First-principles data

[HSE06 hybrid DFT] Bi2MnSe2Te2 (R-3m), two-dimensional crystal, 2 monolayers: calculated band-gap energy = 1.41 eV
[vdW-DF2] CsCl-type CoTi, (1 1 0) face, 8.4 Å thick layer: density of states N(E) averaged over approximately EF ± 0.2 eV = 0.843 states/eV per atom, spin polarisation in the vicinity of the Fermi level = 22.28 %, highest spin magnetic moment among all atomic sites = 0.637 Bohr magnetons
[DFT (PBE)] InAlBAs3 (P3m1): lattice constant a = 3.941 Å, unit-cell edge length c = 9.908 Å
[DFT-LDA] ordered Ge0.125Si0.875 (R3), neutral silicon-site vacancy (site 1 of 3), 32-atom cell, Ge-rich growth conditions (remark: doubtful: it includes the strain energy of another functional's geometry): ΔEf = 2.06 eV
[PBE+U+D3(BJ)] ordered Mg0.6Zn0.4O (C2/m), copper dopant on a zinc site, 1/6 substitution (remark: doubtful): calculated largest gap near EF = 1.435 eV
[r2SCAN meta-GGA] TaAl (R-3m): density of states N(E) averaged over approximately EF ± 0.2 eV = 0.571 states/eV per atom, mean magnitude of the group velocity on the Fermi surface = 4.991 10⁵ m/s
[r2SCAN meta-GGA] GeSb2SeTe3 (R3m), two-dimensional crystal, 2 monolayers (remark: doubtful: the gap is so narrow that the bands may be crossed or inverted): calculated minimum vertical band gap = 0.111 eV
[optB88-vdW] SnPt3S2Se6 (P3m1), neutral Pt vacancy (site 1 of 3), 36-atom cell, from the pure elements (remark: doubtful: it includes the strain energy of another functional's geometry): ΔEf = 3.53 eV
[DFT (PBEsol)] O9Sr3Ti2Zr (P-3), bismuth dopant on a titanium site, 1/6 substitution: lattice constant a = 5.670 Å, unit-cell edge length c = 6.954 Å, average distance from the dopant site to its 6 nearest neighbors = 2.170 Å, volume change per atom = 3.451 %
[HSE06@PBE] ordered Mg0.5Zn0.5O (R-3m): calculated band-gap energy = 4.17 eV [measured: Mg0.5Zn0.5O (alloy): band gap 4.5 eV (film, metastable solid solution)]
[HSE06 hybrid DFT] AlAs2In2Sb (Imm2): calculated minimum vertical band gap = 0.774 eV
[DFT (PBE)] AuCo2Sn (P-6m2), palladium dopant on a gold site, 12.5% Pd doping: density of states N(E) averaged over approximately EF ± 0.4 eV = 1.097 states/eV per atom, spin polarisation in the vicinity of the Fermi level = -55.19 %, total magnetization of the cell = 18.67 Bohr magnetons, highest spin magnetic moment among all atomic sites = 1.190 Bohr magnetons
[HSE06 hybrid DFT] Ge2S4SeSn2Te3, two-dimensional crystal: calculated band-gap energy = 0.00 eV
[r2SCAN meta-GGA] CrNbC2 (P-6m2), (11-20) surface, 7.3 Å film (remark: doubtful): workfunction = 3.84 eV
[DFT (PBEsol)] fcc Ga: calculated band-gap energy = 0.00 eV [measured: Ga (phase not stated): band gap 0 eV (a metal, no gap)]
[LDA (VWN)] rock-salt InAs (Fm-3m): density of states N(E) averaged over approximately EF ± 0.2 eV = 0.608 states/eV per atom, mean magnitude of the group velocity on the Fermi surface = 8.235 10⁵ m/s